DFT results

With LAK on r2SCAN geometries, we obtain for an O atom (bonded to 1 In and 3 Zn; 1.61 Å from the defect) at interstitial H (charge -1; as a hydroxyl; nearest metals In at 2.2 Å, Zn at 2.4 Å, Zn at 2.5 Å, In at 2.5 Å and In at 2.9 Å) in non-crystalline In–Ga–Zn oxide with [In]:[Ga]:[Zn] = 5:1:6 (remark: such values missed their lab check; a learned potential made the glass; metals trap two of the electrons, and in HSE06 such forms are almost never as stable as charge +1; includes a lasting rearrangement of the glass) an oxygen-17 quadrupolar coupling C_Q of -0.72 MHz.
Calculations on polar orthorhombic HfO2 with Ti substituting for 6.25% of the cations ((111)-oriented film at +1% epitaxial strain, biaxial, one Hf30Ti2O64 special quasirandom structure, uniform switching through the Pbcm phase, oxygen ions passing through the cation planes) with LDA (remark: not checked against measurements) yield a switching barrier E_b of 162.6 meV per formula unit, an energy offset of the reversed-polarization state from the starting state, without dopant migration of 1.6 meV per formula unit and a ferroelectric polarization P_s along c, half of the total reversal 2P_s of 69.0 μC cm⁻².